Compound, Case, Theory, Remark, Result
"single oxygen vacancy flanked by 2 N that substitute for 2 O, near the interface of amorphous Al2O3 on amorphous InGaZnO4", 1.5 angstroms inside the InGaZnO4 (amorphous) from interface 1, HISS, one site in one model; the defect moves or rebonds away from this site; the same calculation in HSE06 missed its lab check, "Et − Ev (+4/+3), a-InGaZnO4 1.47 eV"
oxygen vacancy near the a-SiO2/a-InGaZnO4 interface (model 2), "a-SiO2 side, 1.7 Å from interface 1, site with 2 Si nearest neighbors", HISS, one site in one model; includes a wider rearrangement of the stack; not converged with the cell's size; the same calculation in HSE06 missed its lab check, "Et − Ev (+2/0), a-InGaZnO4 2.87 eV"